1. wurtzite AlN in P6_3mc, interstitial H atom neighboring Hf replacing Al (H_i–Hf_Al), lowest-energy structure taken separately for each charge: HSE06 (remark: the pair may not be bound; not checked against measurements) lowest of the three principal elastic dipole components, charge +2, Fermi level pinned to the VBM (positive = lattice dilation) 8.4 eV, intermediate principal value of the elastic dipole tensor (positive = expansive) for charge state +2, Fermi level at the VBM 9.1 eV, largest principal value of the elastic dipole tensor in charge state +2 with the Fermi level at the VBM (positive for lattice expansion) 21.1 eV
2. zinc-blende GaP, Ge replacing P (GeP), charge 0, spin 1/2, about C1 symmetry, nucleus: P with 4 Ga at 2.36 to 2.39 Å, 3.81 Å from the atom with the most spin: PBEsol on HSE06 geometries (remark: sensitive to the k-mesh; the isotropic part lacks core polarization; in a test radical the isotropic part was over 25% off the all-electron value) isotropic ³¹P hyperfine coupling constant 21.9 MHz, ³¹P dipolar HFC A_dip (A∥ = A_iso + 2A_dip) 17.1 MHz
3. Hf at the Σ19 (116)[1-10] symmetric tilt grain boundary in bcc Mo, solute concentration at the boundary of 1 atom/0.61 nm²: PBEsol (remark: only its sign in r2SCAN was checked against measurements) Δ(2γ_int) per solute atom in the Rice-Wang model, solute in the as-cleaved position (negative = embrittling) 0.71 eV
4. gas-phase protolysis Sc(Me-amd)3 + HCl → Sc(Me-amd)2Cl + HMe-amd, HMe-amd: N,N'-dimethylacetamidine, Me-amd: N,N'-dimethylacetamidinate: collision theory for hard spheres 5 Å across (remark: not checked against measurements; no saddle was found, and the real rate may be far lower) log10 of an upper bound on the high-pressure-limit rate coefficient in cm³ molecule⁻¹ s⁻¹ at 100 °C -9.4, log10 of an upper bound on the high-pressure-limit rate coefficient in cm³ molecule⁻¹ s⁻¹ at 200 °C -9.4, log10 of an upper bound on the high-pressure-limit rate coefficient in cm³ molecule⁻¹ s⁻¹ at 300 °C -9.3, log10 of an upper bound on the high-pressure-limit rate coefficient in cm³ molecule⁻¹ s⁻¹ at 400 °C -9.3